First-principles data

Q: What does HSE06+D3 give for monoclinic tungsten(IV) oxide?
A: The calculated band gap is 0.00 eV.